Formula, Symmetry, Case, Method, Mean atomic volume [Å3/atom]
TaNiP, "P6̄2m, hexagonal", -, r2SCAN, 12.8
LaMnF₆, "P4/nmm, tetragonal", -, r²SCAN+U, 16.2
Zn3CoTe5, P63/mmc, -, r²SCAN+rVV10, 26.4
ScBi3As4, P3m1, -, r²SCAN+rVV10, 25.9
SrLa₂MnO₆, "Pc, monoclinic", -, r²SCAN+U, 14.1
V₃Al, "Pm3̄n, cubic", -, r²SCAN+rVV10, 13.7
AgHf₂Se₄, "P2/m, monoclinic", -, r²SCAN+rVV10, 23.8
defect chalcopyrite ZnGa₂Te₄, -, -, r²SCAN+rVV10, 30.1
GaTiN, P4/mmm, no spin, r2SCAN, 13.2
Fe₇Al, "R3̄m, rhombohedral", -, r2SCAN, 12.0
V₂GaSn, "P4/mmm, tetragonal", -, r2SCAN, 16.8
Cu₂P₄S₁₁, "C2, monoclinic", -, r2SCAN, 21.2
ZnScInSe₄, "R3m, rhombohedral", -, r²SCAN+rVV10, 25.5
Cs₃SI, "Pnma, orthorhombic", -, r2SCAN, 55.0
BaLa₂Ga₂As₄, "Pc, monoclinic", -, r2SCAN, 27.9
BaZnTi₂N₄, "P3₁21, trigonal", -, r2SCAN, 14.4
Pr₂CoO₄, "Cmce, orthorhombic", -, r²SCAN+U, 13.6
Nb₂SiO₅, "P1̄, triclinic", -, r2SCAN, 11.9
Mn2Hf3MoN3, P4/mmm, -, r2SCAN, 12.4
Sc₃Se₅, "Cmcm, orthorhombic", -, r²SCAN+rVV10, 24.8
ordered CrAs₀.₅P₀.₅, "Pmmn, orthorhombic", -, r2SCAN, 15.6
NiCu₆Sn, "P6₃/mmc, hexagonal", -, r2SCAN, 12.6
Cu₃Ge₂Sb₅, "R3̄m, rhombohedral", -, r²SCAN+rVV10, 23.5
Fe₅B₁₂N₁₂Se₂S₃, "P1, triclinic", -, r2SCAN, 13.1